Computed values

formula, symmetry, case, functional, remark, result
hexagonal WN, P6_3mc, "neutral vacancy on the W sublattice, 36-atom cell", r²SCAN, -, density of states within about 0.4 eV of the Fermi level 0.547 states/eV per atom
orthorhombic Al4Cu2PtRu, Cmm2, "Fe substitutional on Al (site 1 of 3), 6.25% Fe", PBE, -, density of states within about 0.4 eV of the Fermi level 0.196 states/eV per atom; spin polarisation near the Fermi level -30.96 %; net spin moment of the cell 3.788 μB; largest spin moment on one atom 2.819 μB
orthorhombic Ni2LaAs2, Cmme, "Co substitutional on Ni (4-fold site), 1 in 12", MS2, -, density of states within about 0.4 eV of the Fermi level 0.437 states/eV per atom; spin polarisation near the Fermi level -2.01 %; net spin moment of the cell 1.663 μB; largest spin moment on one atom 1.411 μB
hexagonal PtIr3Cu6, P-6m2, -, r²SCAN, -, density of states within about 0.4 eV of the Fermi level 0.831 states/eV per atom
NbMoN2, P-6m2, -, r²SCAN, -, density of states within about 0.4 eV of the Fermi level 0.536 states/eV per atom
orthorhombic IrRuO4, Cmmm, "Nb substitutional on Ir, 1 in 4", PBEsol, -, density of states within about 0.4 eV of the Fermi level 0.515 states/eV per atom
monoclinic NbZrHfN3, C2, -, PBE, -, density of states within about 0.4 eV of the Fermi level 0.341 states/eV per atom
2H-TaS2, P63/mmc, -, r2SCAN+rVV10, doubtful, density of states within about 0.4 eV of the Fermi level 0.593 states/eV per atom
rhombohedral TiCrN2, R-3m, "Ta substitutional on Ti, 1 in 7", PBEsol, -, density of states within about 0.4 eV of the Fermi level 0.392 states/eV per atom; spin polarisation near the Fermi level -17.74 %; net spin moment of the cell 13.46 μB; largest spin moment on one atom 1.835 μB
monoclinic MoTiW2O8, Cm, -, r2SCAN+rVV10, -, density of states within about 0.4 eV of the Fermi level 0.279 states/eV per atom
MnP-type NiSi, -, "neutral Si-on-Ni antisite defect, 32-atom cell", PBE, -, density of states within about 0.4 eV of the Fermi level 0.349 states/eV per atom
β-LiPb, Pm-3m, -, PBE+D3, -, density of states within about 0.4 eV of the Fermi level 0.349 states/eV per atom
TiNbRu4Al2, R-3m, "neutral Al vacancy, 32-atom cell", PBE, doubtful, density of states within about 0.4 eV of the Fermi level 0.660 states/eV per atom
Al2NAs, P3m1, -, PBE, -, density of states within about 0.4 eV of the Fermi level 0.112 states/eV per atom
monoclinic Cu4SeSO10, Cm, -, revPBE+D3(BJ), -, density of states within about 0.4 eV of the Fermi level 0.268 states/eV per atom; largest spin moment on one atom 0.461 μB
hexagonal Al5Co2, P6_3/mmc, "neutral Co self-interstitial, 28-atom cell", LDA, -, density of states within about 0.4 eV of the Fermi level 0.385 states/eV per atom